Computed values

PBEsol+DMFT predicts that HfV2WN2 in P4mm has a largest paramagnetic-state d-shell local moment at long times of 0.361 μ_B and a largest instantaneous d-shell magnetic moment of 1.890 μ_B.
r²SCAN+rVV10 gives Fe2Au4Pd3 in C2/m a N(E) within ~0.4 eV of E_F of 0.582 states/eV per atom, a spin polarisation in the vicinity of the Fermi level of -51.44 % and a maximum site-projected spin moment of 3.490 μ_B.
AM05 predicts that the point defect Lu_{Ba} in Ba2LaRuO6 in P-1 (1 of 6 replaced) (remark: not the ground state) has a total magnetization of the cell of 8 μ_B.
PBEsol gives Hg substituting for Ag in Ca5Ag2Cd in Fmmm (1 in 8) a N(E) within ~0.4 eV of E_F of 0.735 states/eV per atom.
r2SCAN gives the point defect In_{Al} in Ga3AlNP3 in Pmm2 (1 of 4 replaced) an a of 3.720 angstrom, a unit-cell parameter b of 3.725 angstrom, a lattice parameter c of 10.42 angstrom, a ⟨d_NN⟩ (dopant site, 4-fold coordination) of 2.474 angstrom and a volumetric strain based on volume per atom of 1.466 %.
rev-vdW-DF2 predicts that Hf3Zr2Mn in Cmmm has a N(E) within ~0.2 eV of E_F of 0.671 states/eV per atom.
HSE06 predicts that Cu3ScIn2O6 in C2/m has a computed band gap of 2.43 eV.
PET-MAD-S 1.6 (machine-learned potential) gives LiAgIn4Se6I2 in P1 a K_0 of 24 GPa.
vdW-DF2 gives Tl2ZnSiTe4 in I-42m (remark: doubtful: it includes the strain energy of another functional's geometry) an E_form of -0.25 eV/atom.
r2SCAN gives the (1 0 0) HfTaNb surface in I4mm (8.4 Å thin film) a work function Φ of 3.37 eV.
HSE06 gives In2Ga3AsSb4 in Imm2 a computed max. energy gap near E_F of 0.284 eV and a computed E_gap (HOMO-LUMO) of 0.284 eV.
PET-OMAD-S (machine-learned potential) predicts that Y3AsS2 in P-3m1 has a K_0 of 90 GPa.
PBEsol+D3 gives the (1 0 0) In3P2As surface in C2 (18.9 Å thin film) (remark: doubtful: it includes the strain energy of another functional's geometry) an E_surf of 0.85 J m⁻².
SevenNet-0 (machine-learned potential) predicts that Zn2Sn2SiGeO10 in C2 has an average volume per atom of 13.2 Å³/atom.
r2SCAN gives the (100) surface of MnAlGe in Pnma (12.4 Å film) a work function Φ of 4.33 eV.
In the lab, bulk Si (Fd-3m) shows a smallest direct gap of 3.5 eV (single crystal, approximate). HSE06 predicts that the (10-11) surface of hexagonal diamond Si in P63/mmc (4.4 Å film, hydrogen-capped) has a computed lowest direct band-gap energy E_dir of 2.700 eV and an excess energy per unit surface area vs. the bulk and free H2 molecules of 0.260 J m⁻².